YCu4Ga [Cmmm], neutral Ga-on-Cu antisite defect (Ga_Cu) (8-fold site), 36-atom supercell, referenced to the pure elements
functional: DFT-HSE06
remark: doubtful: it includes the strain energy of another functional's geometry
formation energy E_f: -0.52 eV

Fe2P2O7 [P21/c], neutral Cu interstitial, 44-atom cell
functional: r2SCAN0
calculated gap between the highest occupied and lowest unoccupied levels: 2.523 eV
net spin magnetisation per cell: 31 Bohr magnetons
maximum site-projected spin moment: 3.630 Bohr magnetons

Sr3SeTe2 [Immm], (001) surface, 20.6 Å film
functional: DFT-r2SCAN
VBM depth below vacuum: 4.47 eV

AuNiBi2 [P-3m1], (10-10) slab, 15.0 Å thick layer
functional: DFT-PBEsol
surface energy: 0.66 J/m^2

cadmium silicon phosphide [I-42d], (110) slab, 6.0 Å thick layer
functional: DFT-HSE06
average nearest-neighbour interatomic distance: 2.279 Å
film thickness t from the outermost nuclear positions: 4.896 Å
minimum distance between any two atoms: 2.127 Å

Ti5Se4 [I4/m], (001) surface, 3.4 Å film
functional: r2SCAN+SOC
VBM depth below vacuum: 3.76 eV

In2BiO5 [C2/c], (100) slab, 10.3 Å thick layer
functional: DFT-r2SCAN
average nearest-neighbour interatomic distance: 2.104 Å
film thickness t from the outermost nuclear positions: 9.002 Å
minimum distance between any two atoms: 2.034 Å

BaSrZrTaO6 [F-43m]
functional: SG4
remark: doubtful: the cell and its end members may not have kept one structure
formation energy referenced to the Fm-3m phases of Ba2ZrTaO6 and Sr2ZrTaO6: 2.220 meV atom⁻¹

Rb2Mo3As3 [P-6m2], Cs substituting for Rb (site 1 of 2), 1 in 8
functional: DFT (LDA)
N(E) within ~0.4 eV of E_F: 0.555 states/eV per atom

InAl5P5Sb [Cm], P-site Ge (Ge_P) (site 2 of 5), 1 in every 15 substituted
functional: DFT-HSE06
remark: doubtful
net spin magnetisation per cell: 0.000 Bohr magnetons
maximum site-projected spin moment: 0.000 Bohr magnetons

Sc4BBi2 [I4/mmm], (001) slab, 15.0 Å thick layer
functional: DFT-PBEsol
N(E) within ~0.2 eV of E_F: 0.729 states/eV per atom

La2Pd6Al [R-3m], (0001) slab, 17.4 Å thick layer
functional: vdW-DF-C09
N(E) within ~0.2 eV of E_F: 0.319 states/eV per atom

MgMo2Si2 [P4/mbm]
functional: HSEsol
N(E) within ~0.2 eV of E_F: 0.062 states/eV per atom

RhPtAg [P4/nmm]
functional: DFT-PBEsol
bulk elastic modulus: 212 GPa

MgZn3Sn2O8 [C2/m], neutral missing Sn atom (v_Sn), supercell size: 28 atoms
functional: DFT-r2SCAN
net spin magnetisation per cell: 4 Bohr magnetons
maximum site-projected spin moment: 0.798 Bohr magnetons

WSi2C3 [Imm2]
functional: HISS
N(E) within ~0.2 eV of E_F: 0.227 states/eV per atom